Q: What does DFT-r2SCAN give for a neutral Be vacancy in Sr3BeN2O in P4/mmm (28-atom cell, from the pure elements)?
A: The ΔEf is 5.03 eV.

Q: What does HISS give for the (10-10) surface of MgCu3Ga2 in P63/mmc (3.6 Å film)?
A: The calculated band gap Eg is 0.00 eV.

Q: What does DFT-PBEsol give for TaOs in C2/c?
A: The volume per atom is 15.8 A^3/atom.

Q: What does r2SCAN+D3(BJ)-ATM give for Br1 I1 Sc1 in #11?
A: The electronic DOS in a window of about ±0.4 eV centered on the Fermi energy is 0.723 states/eV per atom.